Calculated properties

Formula & Space group & Case & Method & Result \\
\hline
ordered Mg$_{0.8}$Zn$_{0.2}$O & I4/m, No. 87 & -1% biaxial strain in the (001) plane & PBEsol & elastic strain energy 2.099 meV per atom; half-trace of the in-plane stress tensor (compression negative) -3.386 GPa \\
PbSnO$_{2}$ & - & two-dimensional (2D) nanosheet, +1% biaxial strain in its plane & LAK & elastic strain energy 0.787 meV per atom; mean normal membrane stress (tension positive) 0.648 N/m \\
ordered Ge$_{2.5}$Si$_{0.5}$N$_{4}$ & F$\bar{4}$3m, No. 216 & +1.5% uniaxial strain along [111] & PBEsol & elastic strain energy 3.526 meV per atom; σ (uniaxial, tension positive) 7.866 GPa \\
In$_{5}$NAs$_{4}$ & R3m, No. 160 & +4.5% shear strain between [0001] and [1-100] & PET-OMat-S (machine-learned potential) & elastic strain energy 3.670 meV per atom; τ 0.955 GPa \\
La$_{2}$PbSnS$_{6}$ & P2$_{1}$/c, No. 14 & -3.6% uniaxial strain along [100], other dimensions held & PET-OMat-S (machine-learned potential) & elastic strain energy 7.803 meV per atom; σ (uniaxial, tension positive) -2.720 GPa \\
double perovskite Sr$_{2}$MgWO$_{6}$ & I4/m, No. 87 & -3.6% biaxial strain in the (001) plane, other dimensions held & PBE & elastic strain energy 34.87 meV per atom; half-trace of the in-plane stress tensor (compression negative) -12.93 GPa \\
ordered Ge$_{1.5}$Si$_{1.5}$N$_{4}$ & P3, No. 143 & +2% biaxial strain in the (11-20) plane & PET-OMAD-S (machine-learned potential) & elastic strain energy 10.71 meV per atom; half-trace of the in-plane stress tensor (compression negative) 7.357 GPa \\
Pb$_{2}$BiTaO$_{6}$ & R$\bar{3}$, No. 148 & +2% uniaxial strain along [11-20] & PBE & elastic strain energy 1.877 meV per atom; σ (uniaxial, tension positive) 2.106 GPa \\
ordered NiGe$_{0.5}$Si$_{0.5}$ & Pmm2, No. 25 & +0.8% uniaxial strain along [001] & MACE-MPA-0 (machine-learned potential) & elastic strain energy 0.716 meV per atom; σ (uniaxial, tension positive) 2.296 GPa \\
ordered In$_{0.5}$Al$_{1.5}$O$_{3}$ & R3, No. 146 & +0.75% biaxial strain in the (10-10) plane & PET-MAD-S 1.6+D3(BJ) (machine-learned potential) & elastic strain energy 1.363 meV per atom; half-trace of the in-plane stress tensor (compression negative) 3.091 GPa \\
Ti$_{2}$N$_{2}$FBr & - & two-dimensional (2D) nanosheet, +1% biaxial strain in its plane & PET-OMat-S (machine-learned potential) & elastic strain energy 2.702 meV per atom; mean normal membrane stress (tension positive) 1.981 N/m \\
VZn3 & Pm-3m & -3% biaxial strain in the (001) plane & SevenNet-0 (machine-learned potential) & elastic strain energy 10.29 meV per atom; half-trace of the in-plane stress tensor (compression negative) -4.214 GPa \\
α-Ge$_{3}$N$_{4}$ & - & +2.4% uniaxial strain along [0001] & SevenNet-0 (machine-learned potential) & elastic strain energy 5.134 meV per atom; σ (uniaxial, tension positive) 5.332 GPa \\
SnGeS3Se & P1 & +3% biaxial strain in the (001) plane, other dimensions held & PBEsol & elastic strain energy 3.624 meV per atom; half-trace of the in-plane stress tensor (compression negative) 0.769 GPa \\
ordered GeS$_{0.25}$Te$_{0.75}$ & Pm, No. 6 & +3% biaxial strain in the (010) plane & rev-vdW-DF2 & elastic strain energy 9.692 meV per atom; half-trace of the in-plane stress tensor (compression negative) 1.893 GPa \\
MnCoSn$_{4}$ & I422, No. 97 & +2.25% biaxial strain in the (110) plane, other dimensions held & MACE-MPA-0 (machine-learned potential) & elastic strain energy 10.62 meV per atom; half-trace of the in-plane stress tensor (compression negative) 3.639 GPa \\